{"compound": "BaGeSi", "space_group": "P213", "method": "DFT-r2SCAN", "magnetic moment [μ_B/atom]": 0.00}
{"compound": "Ba5OS4", "space_group": "R-3m", "method": "DFT-r2SCAN", "r2SCAN electronic dielectric constant": 4.40}
{"compound": "Ca3Fe2TiO8", "space_group": "P21", "method": "r2SCAN+U", "crystal density [g cm⁻³]": 4.02, "energy relative to competing phases [meV atom⁻¹]": 9}
{"compound": "W7TeO24", "space_group": "P1", "system": "neutral O vacancy defect", "method": "DFT-r2SCAN", "total magnetic moment difference (cell with one vacancy minus perfect cell) [μB]": 0.00}
{"compound": "HfNb7Si8O32", "space_group": "I-42m", "method": "DFT-r2SCAN", "remark": "the magnetic order is undecided", "highest magnetic moment on any atom [μB]": 0.55, "saturation magnetisation μ_0M_s [T]": 0.02, "energy gain of the FM state over the most stable alternative spin configuration [meV per magnetic atom]": -11}
{"compound": "La2Ni3IrSn4", "space_group": "P4mm", "method": "DFT-r2SCAN", "remark": "−2.62 eV on another face", "r²SCAN ΔE_ads(F) [eV]": -1.71}
{"compound": "BaCu2S2", "space_group": "Pnma", "method": "DFT-r2SCAN", "crystal density [g cm⁻³]": 5.68, "energy relative to competing phases [meV atom⁻¹]": 10, "cohesive energy per atom [eV atom⁻¹]": 4.26}
{"compound": "Ba2InGaO5", "space_group": "Imma", "method": "r2SCAN for the defects, against the other code's G0W0 band edges", "p-type pinning energy E_pin(p) − E_VBM(G₀W₀) [eV]": 0.75, "E_CBM(G0W0) − EF at the n-type doping limit [eV]": 0.03}
{"compound": "Ca2CdAs2", "space_group": "Cmc21", "system": "(001) surface", "method": "DFT-r2SCAN", "remark": "may be polar", "γ_surf [J m-2]": 0.76}
{"compound": "hexagonal CoO", "system": "(10-10) surface", "method": "r2SCAN+U", "adsorption energy of atomic hydrogen on a surface anion [eV]": -0.09}
{"compound": "Ti5Ir3", "space_group": "P4/mmm", "system": "(111) surface", "method": "DFT-r2SCAN", "work function Φ [eV]": 4.13}
{"compound": "Zr2CuGe2", "space_group": "C2/m", "method": "DFT-r2SCAN", "bulk modulus K [GPa]": 141}
{"compound": "RbAlH2", "space_group": "Cmcm", "method": "r2SCAN+rVV10", "magnetic moment [μ_B/atom]": 0.00}
{"compound": "Sc4PtGe3", "space_group": "Pmm2", "method": "DFT-r2SCAN", "V/N [Å3/atom]": 19.2}
{"compound": "Pb16CrTi15O48", "space_group": "I4/mmm", "method": "r2SCANh", "remark": "the magnetic order is undecided", "magnetic moment [μ_B/atom]": 0.03}
{"compound": "NiAs-type NiBi", "method": "DFT-PBEsol", "V/N [Å3/atom]": 18.9}
{"compound": "C-type Er2Si2O7", "system": "(110) surface", "method": "G0W0 from r2SCAN, with the vacuum from r2SCAN", "remark": "4f levels left out", "G0W0 electron affinity of the most stable surface [eV]": 1.32, "IP (G0W0, most stable surface) [eV]": 9.04}
{"compound": "YAg3Te3", "space_group": "R-3", "method": "DFT-r2SCAN", "crystal density [g cm⁻³]": 6.78, "energy relative to competing phases [meV atom⁻¹]": 9, "cohesive energy per atom [eV atom⁻¹]": 3.45}
{"compound": "V4GaC3", "space_group": "P63/mmc", "system": "interstitial N atom", "method": "DFT-r2SCAN", "interstitial nitrogen binding energy [eV]": -0.62, "effective volume of one added nitrogen atom [Å^3]": 4.1, "ΔM_tot of the cell on adding one N atom [μB]": 0.00}
{"compound": "tetragonal Ta", "space_group": "P42/mnm", "system": "Cu as a dilute alloying solute", "method": "DFT-r2SCAN", "copper heat of solution [eV]": 0.29, "ΔH_sol(Cu) at saturation [eV]": 0.29, "Cu solute misfit volume ΔV [Å^3]": -7.6, "excess of the dissolution enthalpy at saturation over its element-referenced value [eV]": 0.00}
{"compound": "Mg2GeSiN4", "space_group": "Pmn21", "system": "Si-site Ag", "method": "the study of a defect (r2SCAN, against HSE06's band edges)", "defect formation energy at mid-gap under the most favorable growth conditions [eV]": 6.59}
{"compound": "Ta3Zn3N", "space_group": "Fd-3m", "method": "DFT-r2SCAN", "minimum swap energy ΔE_swap over pairs of unlike atoms [eV]": 2.78}
{"compound": "BaAs2O6", "space_group": "C2/c", "method": "r2SCAN+rVV10", "V/N [Å3/atom]": 14.0}
{"compound": "Cu9Si", "space_group": "Cmmm", "method": "DFT-r2SCAN", "V/N [Å3/atom]": 11.5}